Calculated properties

With HISS, we obtain for a Si vacancy near the HfO2/Si(001) interface (1.6 Å into the Si from interface 2, the lower (001) face of Si against HfO2, at a site bonded to 4 Si, Fermi level at the VBM of Si, against Si) (remark: one site in one model; includes a wider rearrangement of the stack; a charge may be bound only by the small cell; not checked against measurements) a defect formation energy in charge state -1 of 3.68 eV.
Calculations on Zr(CH3CH(CH2)CH3)Cl3 adsorbed on Al-terminated D023-ZrAl3(110) with r²SCAN+rVV10//rev-vdW-DF2 (remark: the same calculation in rev-vdW-DF2 missed its lab check) yield a formation energy taking Zr(s), CH4(g), HCl(g) and H2(g) as the reference states of -4.14 eV.
With HSE06, we obtain for the N_O substitutional defect near the Al2O3/GaN(0001) interface (1.1 Å into the amorphous Al2O3 from interface 1, the Ga face, (0001), of GaN against Al2O3, at a site bonded to 2 Al + 1 Ga, Fermi level at the VBM of GaN, against N2 molecules and O2 molecules) (remark: one site in one model; not checked against measurements) a defect formation energy in charge state 0 of 4.62 eV and a defect formation energy in charge state -1 of 6.25 eV.
With DD-PBE0, we obtain for an O vacancy filled by one H in amorphous In-Ga-Sn oxide, In:Ga:Sn atomic ratio 4:1:1 (site-averaged, EF at the CBM, relative to ½O2 and ½H2) (remark: a learned potential made the glass; not checked against measurements; some of its traps are shallow in r2SCAN, and may ionise in a larger cell; at some sites another trap is over 1 eV lower) a formation energy in charge state -1 of 4.27 eV.
With optB88-vdW//rev-vdW-DF2, we obtain for CH3C(CH)NH2 adsorbed on θ-CuAl2(101) (Al/Cu-terminated) (remark: the same calculation in rev-vdW-DF2 missed its lab check) a formation energy taking CH4(g), NH3(g) and H2(g) as reference states of 2.43 eV.
Calculations on Ir(C2H4)2Cp adsorbed on Ir(211) precovered with 4.4 CO per nm² (1.82 nm² cell) with optB88-vdW//rev-vdW-DF2 (remark: the same calculation in rev-vdW-DF2 missed its lab check on clean surfaces) yield a formation energy (against Ir(C2H4)2Cp(g)) of -3.57 eV and a coverage-induced change in adsorption energy from the clean surface (positive if weaker) of 1.17 eV.
Calculations on interstitial O in amorphous In-Zn oxide (In:Zn = 1:1) (at a site where it rests at charge 0 as a peroxide ion, with O bonded to Zn at 1.99 Å, In at 2.13 Å, Zn at 2.46 Å, and O bonded to Zn at 1.94 Å, In at 2.42 Å, Fermi level at the conduction band minimum, against ½O2) with HISS (remark: a learned potential made the glass; not checked against measurements, and a related check on crystals missed; one site in one model) yield a formation energy in charge state 0 of 0.94 eV.
Calculations on a Si vacancy near the interface of pseudomorphic Ge on Si(001) (4.8 Å into the Si from interface 1, at a site bonded to 4 Si, Fermi level at the VBM of Ge, against Si) with HISS (remark: one site in one model; not checked against measurements) yield a defect formation energy in charge state 0 of 4.82 eV, a defect formation energy in charge state -1 of 4.71 eV and a defect formation energy in charge state -2 of 4.87 eV.
Calculations on interstitial Ga near the amorphous-SiO2-on-amorphous-InGaZnO4 interface (model 2) (0.9 Å into the amorphous InGaZnO4 from interface 2, bonded to 5 O at charge +3, bonded to 3 O + 1 Si at charge +1, Fermi level at the VBM of amorphous InGaZnO4, against α-Ga) with HSE06 (remark: one site in one model; not converged with the cell's size; an unsure charge correction; a hybrid's energy for a metal is a doubtful reference; not checked against measurements) yield a defect formation energy in charge state +3 of -7.90 eV.
With r2SCAN, we obtain for an H at an O vacancy site in amorphous In Nb oxide with In and Nb in the atomic ratio 5:1 (site-averaged, EF at the CBM, relative to ½O2 and ½H2) (remark: a learned potential made the glass; not checked against measurements; single trapped electrons weren't searched, and may be lower in hybrids) a formation energy in charge state +1 of 2.99 eV.
With r2SCAN, we obtain for H interstitial near the o-Hf0.5Zr0.5O2(100)/a-Al2O3 interface (3.5 Å into the amorphous Al2O3 from interface 1, bonded to 1 O at charge +1, bonded to 2 Al at charge -1, Fermi level at the VBM of orthorhombic Hf0.5Zr0.5O2, against H2 molecules) (remark: one site in one model; its depth differs with its charge; not checked against measurements) a defect formation energy in charge state +1 of -2.39 eV.
With r²SCAN+rVV10//rev-vdW-DF2, we obtain for Ti(cyclo[CCHCHCHCH])Cp adsorbed on Si/Ti-terminated Ti5Si3(0001) (remark: the same calculation in rev-vdW-DF2 missed its lab check; run without spin, with rev-vdW-DF2's change with spin added; the program warned about an electronic state; an adsorbate's ring lies on the surface, and has nearly left its metal) a formation energy relative to Ti(s), CH4(g) and H2(g) of 8.65 eV.
Calculations on a near-interface Si vacancy at SiO2 on Si(001) (model 3) (at a depth of 2.1 Å in the Si from interface 1, site bound to 4 Si, Fermi energy at the Si valence band edge, Si as reference state) with r2SCAN (remark: one site in one model; the defect moves or rebonds away from this site; its rebonding leaves an atom further out short of a bond; not checked against measurements) yield a defect formation energy in charge state -2 of 3.63 eV.
With RPBE//rev-vdW-DF2, we obtain for C2H5(ads) on Ru(0001) at a preadsorbed hfac coverage of 1.3 nm⁻² (1.59 nm² cell, hfac: hexafluoroacetylacetonate) (remark: the same calculation in rev-vdW-DF2 missed its lab check on clean surfaces) a formation energy referenced to gas-phase CH4 and H2 of 1.72 eV.
With HSE06, we obtain for C occupying one Si site near the interface between (1-100)-oriented 4H-SiC and its SiO2 overlayer (0.3 Å into the amorphous SiO2 from interface 1, at a site bonded to 1 C + 3 O, Fermi level at the VBM of 4H-SiC, against graphite and Si) (remark: one site in one model; includes a wider rearrangement of the stack; involves a charge that breaks a bond of the interface's own; not checked against measurements) a defect formation energy in charge state -2 of 10.87 eV.
Calculations on V_Al near the Al0.5Ga0.5N/GaN(0001) interface, with the Al0.5Ga0.5N pseudomorphic (1.6 Å into the Al0.5Ga0.5N from interface 1, the Ga face, (0001), of GaN against Al0.5Ga0.5N, at a site bonded to 4 N, Fermi level at the VBM of GaN, against fcc Al) with r2SCAN (remark: one site in one model; the defect moves or rebonds away from this site; includes a wider rearrangement of the stack; not checked against measurements) yield a defect formation energy in charge state +2 of 9.36 eV.